First-principles data

[r2SCAN] (11-1) ZnRuO₄ surface (space group P2/c, No. 13): surface energy per unit area = 0.65 J/m^2
[r2SCAN] BaMg2RhH8 (space group P-3m1), (11-20) surface: surface energy per unit area = 0.31 J/m^2